First-principles data

According to r2SCAN meta-GGA, a neutral iridium vacancy (V_Ir) in BiIr2Ca5 (Fmmm) (calculated in a cell of 32 atoms) has a largest shift of a host atom of 0.236 Å.
At the HSE06 hybrid DFT level, neutral interstitial tellurium (Te_i) in Zn4Mg4S5Te3 (P3m1) (calculated in a cell of 64 atoms) shows a largest shift of a host atom of 1.393 Å.
At the r2SCAN meta-GGA level, neutral antisite gallium on the aluminum sublattice (Ga_Al) in AlGa3NAs3 (Pmm2) (calculated in a cell of 32 atoms) shows a largest shift of a host atom of 0.092 Å.
At the DFT (PBEsol) level, a neutral F interstitial in MnZnFe4O8 (F-43m) (28-atom cell) shows a largest shift of a host atom of 0.167 Å.